Simulation summary

* MoSi2 (001) (Pnma), 8.4 Å thin film: PBEsol work function 3.85 eV [lab value: MoSi2 (I4/mmm): work function 4.5 eV (approximate mid-value of reported values)]